Formula  Case  Method  Remark  Result
amorphous In-Ga-Zn oxide (In:Ga:Zn = 2:1:2)  O atom (bonded to 1 In and 3 Zn; 3.34 Å from the defect) at an O vacancy holding one H (charge +1; as H on metal; the missing O was bonded to 2 In and 2 Zn; nearest metals Zn at 1.8 Å, Zn at 1.9 Å, In at 2.2 Å, In at 2.6 Å and Ga at 3.4 Å)  r2SCAN meta-GGA  such values missed their lab check; a learned potential made the glass; the sign means little, as η is near 1  ¹⁷O C_Q -1.92 MHz; EFG asymmetry parameter η 0.96
amorphous multicomponent oxide with In, Ga and Zn cations in a mole ratio of 3:1:1  O atom (bonded to 2 Ga and 1 Zn; 3.25 Å from the defect) at interstitial H (charge -1; as a hydroxyl; nearest metals In at 2.6 Å, In at 2.6 Å, In at 3.2 Å, Ga at 3.3 Å and Zn at 3.7 Å)  r2SCAN meta-GGA  such values missed their lab check; a learned potential made the glass; metals trap two of the electrons, and in HSE06 such forms are almost never as stable as charge +1  ¹⁷O C_Q 4.73 MHz; EFG asymmetry parameter η 0.88
amorphous In2O3 (a-In2O3)  O atom (bonded to 4 In at 2.09 to 2.24 Å), sample 1, generated by quenching, no defect introduced  LAK on r2SCAN geometries  such values missed their lab check; a learned potential made the glass  ¹⁷O C_Q 2.83 MHz
reduced-density amorphous InGaZnO4 (ρ = 4.75 g cm⁻³)  O atom (bonded to 2 In and 1 Ga at 1.86 to 2.05 Å), sample 7, generated by quenching, no defect introduced  r2SCAN meta-GGA  such values missed their lab check; a learned potential made the glass  ¹⁷O C_Q 5.59 MHz; EFG asymmetry parameter η 0.13
amorphous In-Ga-Zn oxide (In:Ga:Zn = 4:2:3)  O atom (bonded to 3 In and 1 Zn at 1.96 to 2.21 Å), defect-free, quenched sample 1  LAK on r2SCAN geometries  such values missed their lab check; a learned potential made the glass  ¹⁷O C_Q 2.28 MHz
a-GaZnO (Ga:Zn = 5:1)  O atom (bonded to 3 Ga at 1.84 to 1.88 Å) (the lower in coupling of 2 such), sample 1, generated by quenching, no defect introduced  HSE06 on r2SCAN geometries  such values missed their lab check; a learned potential made the glass  ¹⁷O C_Q 5.68 MHz
amorphous multicomponent oxide with In, Ga and Zn cations in a mole ratio of 2:1:1  O atom (bonded to 4 In; 3.88 Å from the defect) at an O vacancy (charge 0; the missing O was bonded to 3 In and 1 Zn; nearest metals Zn at 1.7 Å, In at 2.1 Å, In at 2.1 Å, In at 2.6 Å and In at 3.5 Å)  HSE06 on r2SCAN geometries  such values missed their lab check; a learned potential made the glass  ¹⁷O C_Q 2.10 MHz
amorphous In-Ga-Zn oxide (In:Ga:Zn = 10:1:1)  O atom (bonded to 3 In and 1 Zn at 2.08 to 2.52 Å), defect-free, quenched sample 3  HSE06 on r2SCAN geometries  such values missed their lab check; a learned potential made the glass  ¹⁷O C_Q -2.75 MHz
amorphous Ga2O3 (a-Ga2O3)  O atom (bonded to 3 Ga; 3.19 Å from the defect) at an O vacancy (charge 0; the missing O was bonded to 3 Ga; nearest metals Ga at 1.7 Å, Ga at 1.9 Å, Ga at 3.1 Å, Ga at 3.2 Å and Ga at 3.7 Å)  HSE06 on r2SCAN geometries  such values missed their lab check; a learned potential made the glass; includes a lasting rearrangement of the glass  ¹⁷O C_Q 4.88 MHz
a-InZnO (In:Zn = 1:1)  O atom (bonded to 3 In and 1 Zn; 2.50 Å from the defect) at an O vacancy (charge +2; the missing O was bonded to 4 In; nearest metals In at 2.1 Å, In at 2.3 Å, In at 2.6 Å, In at 2.7 Å and Zn at 3.0 Å)  HSE06 on r2SCAN geometries  such values missed their lab check; a learned potential made the glass; includes a lasting rearrangement of the glass  ¹⁷O C_Q 2.70 MHz
a-InGaO (In:Ga = 3:1)  O atom (bonded to 3 In and 1 Ga at 1.87 to 2.30 Å), sample 3, generated by quenching, no defect introduced  r2SCAN meta-GGA  such values missed their lab check; a learned potential made the glass  ¹⁷O C_Q -2.47 MHz; EFG asymmetry parameter η 0.68
amorphous multicomponent oxide with In, Ga and Zn cations in a mole ratio of 3:2:1  O atom (bonded to 2 In and 1 Ga at 1.81 to 2.15 Å) (the higher in coupling of 2 such), sample 1, generated by quenching, no defect introduced  LAK on r2SCAN geometries  such values missed their lab check; a learned potential made the glass  ¹⁷O C_Q 4.45 MHz
amorphous multicomponent oxide with In, Ga and Zn cations in a mole ratio of 3:1:2  O atom (bonded to 2 In and 1 Ga at 1.83 to 2.21 Å), sample 4, generated by quenching, no defect introduced  r2SCAN with semicore states  such values missed their lab check; a learned potential made the glass  ¹⁷O C_Q 5.02 MHz
a-InGaO (In:Ga = 2:1)  O atom (bonded to 3 In; 2.70 Å from the defect) at an O vacancy holding one H (charge +1; as H on metal; the missing O was bonded to 2 In and 1 Ga; nearest metals In at 2.0 Å, In at 2.1 Å, Ga at 2.8 Å, In at 3.1 Å and Ga at 3.2 Å)  HSE06 on r2SCAN geometries  such values missed their lab check; a learned potential made the glass; includes a lasting rearrangement of the glass  ¹⁷O C_Q 5.41 MHz
a-InGaO (In:Ga = 1:2)  O atom (bonded to 1 In and 3 Ga at 1.93 to 2.33 Å), sample 2, generated by quenching, no defect introduced  r2SCAN meta-GGA  such values missed their lab check; a learned potential made the glass  ¹⁷O C_Q 2.55 MHz; EFG asymmetry parameter η 0.88
amorphous In-Ga-Zn oxide (In:Ga:Zn = 1:4:1)  O atom (bonded to 1 In and 2 Ga; 3.53 Å from the defect) at an O vacancy (charge 0; the missing O was bonded to 1 In and 2 Ga; nearest metals Ga at 1.3 Å, Ga at 1.7 Å, In at 2.5 Å, Ga at 3.1 Å and Ga at 3.4 Å)  HSE06 on r2SCAN geometries  such values missed their lab check; a learned potential made the glass  ¹⁷O C_Q 3.58 MHz